Calculated properties

At the r²SCAN+rVV10 level, the reaction Si-O + HCl → Si-Cl + H-O of one molecule with one Si-O bond in porous organosilicate glass (SiCOH) with two methyl groups to three Si (modelled as Si27C18O45H54) (at one 1.63 Å bond picked for a low transition state, with the attacked Si bonded to 3 O and 1 C, and the leaving O to 2 Si at an angle of 144° to the bond, at the transition state) (remark: the glass is a bond-switching model) shows a net atomic charge on the attacked Si (Bader) of 3.05 e, a Bader charge on the leaving O atom of -1.52 e, a QTAIM charge of the molecule's Cl atom of -0.74 e and a Bader charge q(H) of the transferred atom of 0.66 e.

At the LAK on r²SCAN geometries level, a Ga atom (neighbours O at 1.82, 1.85 and 1.87 Å; nearest metal Zn at 2.88 Å; 1.65 Å from the defect) with the most spin in its sphere at an O vacancy (charge +1; the missing O was bonded to 1 In and 2 Ga; nearest metals Ga at 1.7 Å, In at 2.2 Å, Ga at 2.5 Å, Zn at 3.0 Å and Ga at 3.5 Å) in underdense amorphous InGaZnO4 of density 5.53 g/cm³ (remark: not checked against measurements; a learned potential made the glass; it may ionize in a larger cell; the isotropic part lacks core polarization; this form is never the stable one in HSE06) shows an isotropic component of the ⁶⁹Ga hyperfine coupling tensor of 1864 MHz, a ⁶⁹Ga principal hyperfine coupling (smallest in magnitude) of 1796 MHz, a ⁶⁹Ga HFC tensor principal value of intermediate magnitude of 1797 MHz and a largest-magnitude ⁶⁹Ga A-tensor principal component of 2000 MHz.

According to r²SCAN-D4//ωB97X-D3(BJ), the gas-phase dissociative electron attachment e⁻ + nPrOH → CH3CH2CH2O + H⁻ (parent molecule: 1-propanol) (remark: not checked against measurements) has a 0 K thermochemical threshold energy of 3.45 eV.

At the RPBE level, diffusion of the Al self-interstitial along the (101)[010] symmetric tilt grain boundary in θ-CuAl2 (remark: not checked against measurements; the defect's lowest form includes an antisite, and might come apart; a lower structure of the clean boundary exists) shows an E_seg relative to the same defect in bulk CuAl2 (negative = bound) of -0.65 eV.

At the B3LYP-D4/C-PCM level, the intermediate in the aqueous oxidation of the Ge-Si bond of GeH3-SiH3 (a cluster model of SiGe) by H2O2 (3 further explicit waters, etchant at 1 mol/L, multistep oxidation; at this point: with the bond whole) shows a Ge–Si(leaving group) distance of 2.409 Å.

According to r²SCAN + Boltzmann transport (3- and 4-phonon scattering), tetragonal rutile SnO2 (directionally averaged) (remark: not checked against measurements) has a κph at room temperature for monoisotopic material of 49.7 W/mK.

At the BEEF-vdW on rescaled rev-vdW-DF2 geometries level, Zn in place of one Ir atom 0.7 Å below the stepped Ir(211) surface (remark: the same calculation in rev-vdW-DF2 missed its lab check on pure metals) shows a ΔE_sub (Zn from Zn(s), Ir to Ir(s)) of -0.90 eV and a segregation energy relative to the equivalent site 4.6 Å below the surface (negative if this site is favored) of -0.98 eV.

According to rev-vdW-DF2//r²SCAN+rVV10, the reaction N-H* + Ru(EtCp)2 → N-Ru(EtCp)* + EtCpH (Ru(EtCp)2 = bis(ethylcyclopentadienyl)ruthenium) at a full inhibitor layer of butanal (bound by butanal → C4H8O*; 0.9 per nm²) on amorphous Si3N4 with 4.3 NH2 and 4.3 NH per nm² (1.16 nm² cell) (remark: not checked against measurements; its edge-sharing tetrahedra may be unusually reactive; one patch of a glass that a learned potential made; the slab has a lower form) has a transition-state energy relative to the separated reactants of 1.53 eV, an Ea from the adsorbed state of 2.48 eV, a ΔETS, inhibited minus uninhibited surface, each at its best site of -0.10 eV, a reaction energy before product desorption, relative to the separated reactants of 0.73 eV and a ΔE, separated reactants → separated products of 1.78 eV.

According to DFT-HSE06, a vacancy of O next to a vacancy of Zr in HfZrO4 [Pc] (polar orthorhombic phase, Hf and Zr in alternate (001) planes, charge -3, spin 1/2, on the O site with 1 Hf and 2 Zr at a mean 2.11 Å, about C1 symmetry) has a total spin population on the Hf atoms of 0.33 electrons, a total spin population on the O atoms of 0.36 electrons and a total spin population on the Zr atoms of 0.32 electrons.

According to PBEsol on HSE06 geometries, cobalt replacing gallium (Co_Ga) in GaN (charge 0, spin 2, about Cs symmetry, nucleus: Co with 4 N at 1.94 to 1.96 Å, part of the defect and with the most spin) (remark: not checked against measurements; not a gapped ground state in this method) has a ⁵⁹Co nuclear quadrupole coupling constant of 23.5 MHz.

At the DFT-HSE06 level, W_In + H near the interface of amorphous HfO2 on amorphous In3GaZn2O8 (a-In3GaZn2O8 side of interface 1, d = 6.6 Å) (remark: one site in one model; not checked against measurements) shows a dissociation energy for release of a free H atom, defect charge q = +3 in both initial and final states of 2.53 eV, an energy released on binding a free H atom, with the Fermi level at the valence-band maximum of amorphous In3GaZn2O8 of 4.91 eV, a binding energy of H relative to a free H atom (positive if bound), Fermi level at midgap of amorphous In3GaZn2O8 of 3.78 eV and an Eb(H) at EF = EC of a-In3GaZn2O8 (vs. free H atom, Eb > 0 means bound) of 2.65 eV.

According to ωB97M-V//ωB97X-D3(BJ), the gas-phase dissociation Mo(iPr)F5⁻ → Mo(iPr)F4 + F⁻ (remark: not checked against measurements) has a ΔE_diss(0 K) of 3.41 eV.

According to PBEsol ΔSCF on HSE06 geometries, a Zn atom (bonded to 4 O at 1.88 to 2.02 Å; 5.1 Å into the amorphous InGa3Zn2O8 from the interface) in a stack of amorphous Al2O3/amorphous InGa3Zn2O8 heterostructure (remark: atoms' shifts narrowly missed their lab check; one small model of the interface) has a Zn 2p CLS vs. mean BE inside a-InGa3Zn2O8 of 0.07 eV, a Zn 2p binding-energy shift in the initial-state approximation, referenced to the mean line inside the amorphous InGa3Zn2O8 layer of 0.16 eV and a final-state (relaxation) component of the Zn 2p chemical shift referenced to the mean peak position inside the amorphous InGa3Zn2O8 of -0.09 eV.

At the harmonic transition-state theory on RPBE//rev-vdW-DF2 level, the elementary step PF3* + * → PF2* + F* on Mo(110) shows a log10(k1/s⁻¹), forward step, T = 200 °C of 9.6, a log10(k1/s⁻¹), forward step, T = 300 °C of 10.2, a log10(k1/s⁻¹), forward step, T = 400 °C of 10.6, a lg(k_rev/s⁻¹) at 300 °C, site-normalised, unit coverages of 1.6 and a log10 of the reaction probability per incident gas molecule at 300 °C of 0.0.

At the DFT-HSE06 level, a dangling bond on a Ge atom back-bonded to three O atoms near the interface between nitrided GeO2 and Ge(001) (5.1 Å inside amorphous GeO2 from interface 1, EF set at EV of Ge, exchange with H2 molecules) (remark: one site in one model; the defect moves or rebonds away from this site; not checked against measurements) shows a ΔEf (q = +1) from the H-terminated site of 0.93 eV.

At the DFT-PBEsol level, interstitial C at the asymmetric 61.9° grain boundary (1 -5 5)/(-7 -1 1) (Σ17) in fluorite CoSi2 (site ranked 97 of 107 from the most stable by a learned potential, 0.99 solute atoms per nm²) (remark: not checked against measurements) shows an energy of segregation from the most favourable site in bulk CoSi2 (negative if exothermic) of 1.04 eV.